First-principles data

[r2SCANh] NaCrO5As (C2/c, No. 15) (remark: the magnetic order is undecided): total magnetic moment per atom = 0.25 μB per atom